Calculated properties

[HSE06] La4As2S9 [Pbcn]: calculated energy band gap = 2.88 eV